Calculations on 2H-AlGaN₂ (thickness 10 µm, doping 2e15 cm⁻³) with Quantum ESPRESSO (PBE) yield a V_BR of 2460 V, a critical field E_c of 2.66 MV/cm, a decimal logarithm of the current density due to tunnelling at breakdown of -6.58 A/cm² and an E_th,h of 3.90 eV. With VASP (mBJ), we obtain for a Ga₂AsP film of thickness 1.4 µm and doping density 1.5 × 10^16 cm^-3 a V_BR of 59.6 V and an impact ionisation threshold for electrons of 3.16 eV. With Quantum ESPRESSO (PBE), we obtain for a 20-µm-thick film of hexagonal (4H) carbon with a doping level of 4 × 10^15 cm^-3 a V_BR of 4210 V, a field strength for an electron impact ionisation rate of 10⁴ per cm of 6.39 MV/cm and an E_th,h of 6.50 eV. Calculations on a 40-micrometre-thick layer of 4H GaN containing 2 × 10¹⁵ dopant atoms per cubic centimetre with VASP (PBE) yield a V_BR of 4400 V, a decimal logarithm of the current density due to tunnelling at breakdown of -1.04 A/cm², a field strength for an electron impact ionisation rate of 10⁴ per cm of 2.71 MV/cm and an E_th,h of 2.98 eV. Calculations on 30 µm of 3C-BN, doped to 2e15 cm⁻³ with VASP (mBJ) yield a V_BR of 10500 V, a field strength for an electron impact ionisation rate of 10⁴ per cm of 7.57 MV/cm and an E_th,h of 7.50 eV. Calculations on ZB-SiC of thickness 4 µm with 6 × 10¹⁶ dopants per cm³ with VASP (PBE) yield a V_BR of 107 V, a critical field E_c of 1.50 MV/cm and a field strength for an electron impact ionisation rate of 10⁴ per cm of 1.08 MV/cm. Calculations on a 0.65 µm layer of doped (1 × 10¹⁵/cm³) GeSi with VASP (mBJ) yield a V_BR of 20.9 V, a drift velocity of electrons at the breakdown electric field of 0.786 10⁷ cm/s and an electric field F at α_h = 10⁴ cm⁻¹ of 0.316 MV/cm. Calculations on 0.7 µm of Al3InP4, doped to 3e16 cm⁻³ with diode avalanche simulation with ionisation coefficients from HSE06-matched PBE bands and PBE phonons yield a V_BR of 47.4 V. Calculations on 5 µm of 2H-AlN, doped to 3e16 cm⁻³ with Quantum ESPRESSO (PBE) yield a V_BR of 2200 V, a critical field E_c of 6.04 MV/cm, a decimal logarithm of the current density due to tunnelling at breakdown of -4.08 A/cm² and a drift velocity of electrons at the breakdown electric field of 0.816 10⁷ cm/s. Calculations on 1.15 µm of GaAs, doped to 1e15 cm⁻³ with VASP (PBE) yield a V_BR of 26.9 V, a decimal logarithm of the current density due to tunnelling at breakdown of 2.64 A/cm², a drift velocity of electrons at the breakdown electric field of 0.552 10⁷ cm/s and an electric field F at α_h = 10⁴ cm⁻¹ of 0.215 MV/cm. Calculations on ZB-GaP of thickness 10 µm with 1 × 10¹⁶ dopants per cm³ with VASP (PBE) yield a V_BR of 84.0 V, a critical field E_c of 0.493 MV/cm, a drift velocity of electrons at the breakdown electric field of 0.714 10⁷ cm/s and an E_th,h of 2.56 eV. Calculations on 1.7 µm of Ga4AsP3, doped to 1e15 cm⁻³ with VASP (mBJ) yield a V_BR of 82.4 V, an impact ionisation threshold for electrons of 3.42 eV and a drift velocity of electrons at the breakdown electric field of 0.627 10⁷ cm/s. With diode avalanche simulation with ionisation coefficients from HSE06-matched PBE bands and PBE phonons, we obtain for a 1.5 µm layer of doped (1 × 10¹⁵/cm³) AlSb a V_BR of 45.3 V. Calculations on 0.7 µm of AlAs, doped to 5e15 cm⁻³ with VASP (mBJ) yield a V_BR of 37.0 V and an impact ionisation threshold for electrons of 3.51 eV.